1. Ir2RhPt (I4/mmm): SevenNet-l3i5 (machine-learned potential) formation energy from the elements 0.01 eV atom⁻¹
2. TiTaW2 (Cmm2): PBEsol+SOC (remark: doubtful: it includes the strain energy of another functional's geometry) formation energy from the elements -0.01 eV atom⁻¹
3. Mo3Ag (P4/mmm): GGA-PBEsol formation energy from the elements 0.42 eV atom⁻¹
4. Nb2HfN3 (I4/mmm): GGA-PBEsol formation energy from the elements -1.49 eV atom⁻¹
5. TaMoC2 (R3m): r²SCAN+SOC formation energy from the elements 0.08 eV atom⁻¹
6. Al3N2P (P3m1): GGA-PBEsol formation energy from the elements -0.87 eV atom⁻¹
7. Ca3AsCl3 (Pm-3m): GGA-PBEsol formation energy from the elements -2.04 eV atom⁻¹
8. TiWC (P3m1): revPBE formation energy from the elements -0.49 eV atom⁻¹